{"compound": "LaCo2Al9", "space_group": "P6/mmm", "system": "(11-20) surface, no spin", "method": "r2SCAN", "work function [eV]": 4.14}
{"compound": "KIrS2(0001) surface", "space_group": "P-3m1", "method": "r2SCAN", "surface energy [J/m²]": 0.64}
{"compound": "Zr10Te11", "space_group": "P3m1", "system": "(0001) surface", "method": "r2SCAN", "surface energy [J/m²]": 0.08}
{"compound": "Ti19Ge4N16", "space_group": "R-3m", "method": "r2SCAN", "density [g/cm³]": 5.67, "energy above competing phases [meV/atom]": 23, "cohesive energy [eV/atom]": 6.32, "states at Fermi level [per eV per atom]": 0.45}
{"compound": "Mg3Cr2F12", "space_group": "P-421m", "method": "HSE06", "computed band gap [eV]": 5.27}
{"compound": "NdCuO3", "space_group": "C2/m", "method": "r2SCAN", "shear modulus [GPa]": 56, "Young's modulus [GPa]": 148}
{"compound": "Li2Ni7O8", "space_group": "P-3m1", "method": "r²SCAN+U", "volume [Å³ per atom]": 8.9}
{"compound": "ScInTeO6(01-11) surface", "space_group": "P321", "method": "r2SCAN", "remark": "may be polar", "surface energy [J/m²]": 1.35}